Calculated properties

## CaEu2Ga (P4/mmm)
r²SCAN+rVV10 results
net magnetic moment: 0.00 μB/atom

## ordered ZnSe0.25S0.75 (R3m, #160)
HSE06 results
calculated band gap: 2.77 eV

## MgCdSi2As4 (I-4), Co on Si's site
the study of a defect (r²SCAN, against HSE06's band edges) results
defect's formation energy in mid-gap, under the growth that favours it: 2.06 eV
defect's formation energy in mid-gap on its cheapest site, under the growth that favours it: 2.06 eV

## ordered Mg2Ge0.5Si0.5 (R-3m, #166)
r²SCAN+rVV10 results
elongation of the equilibrium shape: 1
flatness of the equilibrium shape: 1
share of the equilibrium shape on its main form of face: 75 %
mean surface energy of the equilibrium shape: 0.77 J/m²
formation energy of a 5 nm particle: -0.134 eV per atom
sphericity of the equilibrium shape: 0.846

## ScMo2O6 (P42/mnm), (100) surface
r²SCAN results
surface energy: 1.18 J/m2

## C1 Ce5 Ge3 (P63/mcm, #193)
r²SCAN results
largest atomic moment: 0.96 μB
magnetisation: 0.22 T
size of the spin polarisation at Fermi level: 96 %
lead of parallel spins over the best other order: 19 meV per magnetic atom

## Mg1 Ni4 Ti3 (R-3m, #166)
r²SCAN results
remark: the magnetic order is undecided
net magnetic moment: 0.00 μB/atom

## ordered CdTe0.2Se0.8(210) (I-4, #82)
r²SCAN+rVV10 results
ionization energy: 5.84 eV

## ordered ZnSn0.5Si0.5N2 (Pmn21, #31)
r²SCAN results
density: 5.90 g/cm³
energy above competing phases: 21 meV/atom
cohesive energy: 4.26 eV/atom

## Ni2B (I4/mcm), interstitial O
r²SCAN results
binding energy of one added O atom: -1.37 eV
volume that one added O atom takes up: 12.2 Å³
change of the cell's net moment with one O atom added: 0.00 μB

## B2 Co1 Fe4 P1 (I4/mcm, #140)
r²SCAN results
bulk modulus: 193 GPa

## Au1 O1 (P21/c, #14)
r²SCAN results
volume: 14.8 Å³/atom

## Cr1 Rh48 W15 (Fmm2, #42)
r²SCAN results
net magnetic moment: 0.00 μB/atom

## LaMn7O12 (Im-3)
r²SCAN results
density: 5.73 g/cm³
energy above competing phases: 5 meV/atom
cohesive energy: 5.35 eV/atom
states at Fermi level: 0.15 per eV per atom

## CaMg3Cu (Cmmm), (130) surface
r²SCAN results
surface energy: 0.82 J/m2

## Co1 Ge1 Y1 (Pnma, #62), double counting: fixed, kelvin: 600
r²SCAN+DMFT at 600 K with a fixed double counting results
magnetic ions' share of the states at the poorer edge of the gap by DMFT, taken as 0 if there is no gap or a wide band sets it: 0.00 %

## BaBiAs2 (C2/m)
r²SCANh results
net magnetic moment: 0.00 μB/atom

## ordered InAs0.5P0.5(112) (P-4m2, #115)
r²SCAN+rVV10 results
ionization energy: 5.24 eV

## Cr4 V3 (R3m, #160)
PBEsol results
calculated band gap: 0.00 eV

## TaP (Fm-3m), no spin
r²SCAN results
formation energy: -0.47 eV/atom

## C1 Ga1 Hf1 Nb1 (P-3m1, #164)
r²SCAN results
formation energy: -0.72 eV/atom

## Ca2 Ga3 Pd4(101) (Cmce, #64)
r²SCAN results
work function: 3.97 eV

## stannite Cu2HgSnSe4(112)
r²SCAN+rVV10 results
surface energy: 0.51 J/m2

## O6 Sr3 Te1 (P21/c, #14)
r²SCAN results
shear modulus: 54 GPa
Young's modulus: 140 GPa

## Ge1 K4 Se4 (P-43n, #218)
r²SCAN+rVV10 results
bulk modulus: 22 GPa

## gamma-Cu5Zn8(100)
r²SCAN results
work function: 4.52 eV

## ordered Hf0.5Zr0.5N (R-3m, #166)
PBEsol results
calculated band gap: 0.00 eV

## Bi3 Rb2 (Fmmm, #69)
r²SCAN+rVV10 results
volume: 42.2 Å³/atom

## β-Zn2P2O7 (C2/m)
r²SCAN results
density: 4.28 g/cm³
cohesive energy: 4.87 eV/atom
experiment: Zn2P2O7 (α, C2/c): density 4.13 g/cm³ (single crystal, X-ray density, X-ray diffraction)

## Ag4 Mn3 O8(10-11) (R32, #155)
r²SCAN+U results
remark: may be polar
surface energy: 0.92 J/m2

## B4 Ga3 O12 Tb1 (R32, #155)
HSE06 with spin-orbit coupling where it matters, over all directions results
remark: without spin-orbit coupling
mean electron effective mass: 0.56 m_e

## Mo2 O11 V2 (C2/c, #15)
r²SCAN+U results
volume: 16.8 Å³/atom